DFT results

diffusion of the interstitial B along the Σ7 (321)[-111] symmetric tilt grain boundary in CsCl-type RuAl | GGA-PBEsol (remark: not checked against measurements) | segregation energy relative to the same defect in bulk RuAl (negative = favourable): -1.49 eV